Simulation summary

r2SCAN+rVV10 run on clean anatase-TiO2(101) slab, Co atom (bonded to 7 C) of intact adsorbed CoCp(CO)2, coverage 0.86 per nm² finished: shortest bond length Co-C = 1.69 Å, longest bond length Co-C = 2.10 Å, height above the adsorbate-free surface's top heavy atom = 2.7 Å
r2SCAN+rVV10 run on bare Ir(111), Co atom (in C10H9Co2O4; bonded to 3 C and Co, and to 2 Ir of the surface; one of 2 alike) of reacted dicobalt hexacarbonyl tert-butylacetylene (split into C10H9Co2O4 (on Ir), 2 × CO (on Ir) and H (on Ir)), coverage 0.63 per nm² (remark: other products may be lower) finished: shortest bond length Co-C = 1.73 Å, longest bond length Co-C = 1.98 Å, bond length Co-Co = 2.43 Å, shortest bond length Co-Ir (to the surface) = 2.53 Å, longest bond length Co-Ir (to the surface) = 2.85 Å, height above the adsorbate-free surface's top heavy atom = 2.2 Å